PBEsol on HSE06 geometries gives the H$_{\mathrm{i}}$–Al$_{\mathrm{Zr}}$ pair in ordered Hf$_{0.5}$Zr$_{0.5}$O$_{2}$ in Pc (polar orthorhombic phase, Hf and Zr in alternate (001) planes, charge -1, spin 1/2, about C1 symmetry, nucleus: Zr with 7 O at 2.09 to 2.48 Å, with the most spin) (remark: hardly checked against measurements for such a metal; this charge is never the stable one; much of the isotropic part may be the PAW potential's error; the isotropic part is numerically unsure by about 3 MHz; the orbital term is left out, and may be large; the isotropic part lacks core polarization) a ⁹¹Zr isotropic hyperfine coupling constant of 44.8 MHz.
DD-PBE0 on HSE06 geometries predicts that C on O's site next to Cl on O's site in monoclinic ZrO2 in P21/c (charge 0, spin 1/2, on the O site with 4 Zr at a mean 2.21 Å and the O site with 3 Zr at a mean 2.09 Å, about C1 symmetry, nucleus: Zr with 6 O at 2.07 to 2.36 Å and 1 C at 2.21 Å, 2.21 Å from the atom with the most spin) (remark: this charge is never the stable one; the isotropic part is numerically unsure by about 3 MHz; the isotropic part lacks core polarization) has a ⁹¹Zr isotropic hyperfine coupling constant of -108 MHz.